DFT results

Task: estimate the rev-vdW-DF2 result for ZnCl adsorbed on the W (110) facet.
Answer: d_min(Zn–W), adsorbate Zn to surface W 2.67 Å, d_min(Cl–W), adsorbate Cl to surface W 2.52 Å and adsorbate Zn–Cl bond length 2.42 Å